cubic Pt₂Ag₂O₇ in Fd-3m, #227 was studied in r2SCAN, where its Vzz at the Ag nucleus equals 12.7 ×10²¹ V/m² and its asymmetry parameter η of the Ag EFG tensor equals 0.00.
tetragonal MoTiCu₆Se₈ in P-42m, #111 was studied in r2SCAN, where its Vzz at the Ti nucleus equals 0.31 ×10²¹ V/m², its asymmetry parameter η of the Ti EFG tensor equals 0.00, its absolute value of the nuclear quadrupole coupling constant of titanium equals 1.83 MHz, its highest pure quadrupole resonance frequency of titanium equals 0.393 MHz, its Vzz at the Mo nucleus equals -2.90 ×10²¹ V/m² and its asymmetry parameter η of the Mo EFG tensor equals 0.00.
monoclinic C₁₈H₁₂N₂O₄ in C2/c, #15 was studied in r2SCAN+rVV10, where its Vzz at the N nucleus equals -2.48 ×10²¹ V/m², its asymmetry parameter η of the N EFG tensor equals 0.11, its absolute value of the nuclear quadrupole coupling constant of nitrogen equals 1.22 MHz and its highest pure quadrupole resonance frequency of nitrogen equals 0.950 MHz.
Within r2SCAN, PdAu4In2 in Cmmm is found to have a Vzz at the Pd nucleus of -7.66 ×10²¹ V/m², an asymmetry parameter η of the Pd EFG tensor of 0.35, an absolute value of the nuclear quadrupole coupling constant of palladium of 122 MHz, a highest pure quadrupole resonance frequency of palladium of 35.8 MHz, a Vzz at the In nucleus of -5.22 ×10²¹ V/m² and an asymmetry parameter η of the In EFG tensor of 0.61.